Calculated properties

Compound	Symmetry	Case	Theory	Result
YSc₃InN₅(010) slab	#44	9.2 Å film	r2SCAN	ionization energy 3.9 eV
GeTi₂VO₈	#35	-	mBJ	calculated gap between filled and empty levels 2.103 eV